Cu4Sn2Te5S (#1) by LDA (remark: doubtful: it includes the strain energy of another functional's geometry) -> mixing enthalpy with respect to Cc Cu2SnS3 and Cc Cu2SnTe3 9.181 meV/atom